gallium(III) nitride (GaN), Ge incorporated on the N sublattice, charge +2, spin 3/2, about C3v symmetry, nucleus: Ga with 3 N at 1.90 Å and 1 Ge at 2.39 Å, 2.39 Å from the atom with the most spin, mean of 3 alike | PBEsol on HSE06 geometries | C_Q(⁶⁹Ga) 47.8 MHz | Voronoi spin population of the atom 0.132 electrons
gas-phase reaction Sc(iPrCp)3 → Sc(iPrCp)2 + iPrCp | ωB97M(2)//PBE0-D3(BJ) (remark: not checked against measurements) | bond dissociation enthalpy at 298 K 322.5 kJ mol⁻¹
monoclinic P21/c HfO2 co-doped with Mg (6.25%) and Ta (12.5%) on the cation sublattice, σ = 0, single SQS configuration, Hf26Ta4Mg2O64 | LDA (remark: not checked against measurements) | tr(ε_∞)/3 5.04
gaseous Cu(CO)3, name: tricarbonylcopper | ωB97M-V without VV10//ωB97X-D3(BJ) (remark: not checked against measurements) | mean electronic polarisability at zero frequency 15.9 Å^3